Computed values

compound & case & method & remark & initial-state contribution to the O 1s binding energy shift from the average over O atoms in the defect-free film [eV] & defect-induced initial-state shift in the O 1s binding energy of the same atom [eV] \\
\hline
InGaZnO$_4$ in the amorphous state & O atom (bonded to 3 In; 2.87 Å from the defect) at interstitial H (charge -1; as H on metal; nearest metals Ga at 1.7 Å, Zn at 1.8 Å, Ga at 2.9 Å, Zn at 2.9 Å and Ga at 3.2 Å) & r²SCAN & not checked against measurements; a learned potential made the glass; usually not the lowest form at this charge; without the cell's charged background, about 0.2 eV higher per unit of positive charge; with the core hole its sign may differ & -0.05 & 0.06 \\